Simulation summary

r²SCAN predicts that SrPtGe3 in I4mm, #107 has a volume of 20.6 Å³ per atom.
LDA predicts that BaVNiAs2 in I-4m2, #119 (on the lattice of BaVNiP2) has a density of states within about 0.2 eV of the Fermi level of 0.585 states/eV per atom, a spin polarisation near the Fermi level of 55.61 % and a largest spin moment on one atom of 0.931 μB.
LDA predicts that Sr2Pt2In in Immm, #71 (remark: doubtful: it includes the strain energy of another functional's geometry) has a formation energy of -0.77 eV per atom.
PBEsol gives ScNaTe2 in P-3m1, #164 (remark: doubtful) a static dielectric constant of 19.7.
PBEsol predicts that NbPd4 in I4/m (-1.5% biaxial strain in the (001) plane, other dimensions held) has a lowest optical phonon at the zone centre (negative if imaginary) of 148.4 cm⁻¹.
PBEsol gives Ga3AlN3As in P3m1, #156 a formation energy of -0.35 eV per atom.
vdW-DF-cx predicts that In3Al in Cmmm, #65 (remark: doubtful) has a mean Fermi velocity of 12.06 10⁵ m/s.
HSE06 gives LaZn2HgSi in I4mm a volume of 20.5 Å³ per atom.
LDA predicts that Fr2K2OBrCl in I4mm, #107 has a volume of 32.0 Å³ per atom.
r²SCAN gives MgInAlSeS3 in P1, #1 a mean electron effective mass of 0.29 electron masses.
HSE06 gives Cs3TaO2S2 in Imm2, #44 (on the lattice of Cs3VO2S2) a calculated smallest direct gap of 4.236 eV.
PBEsol gives MoRu3Al2 in P4/mmm, #123 a formation energy of -0.45 eV per atom.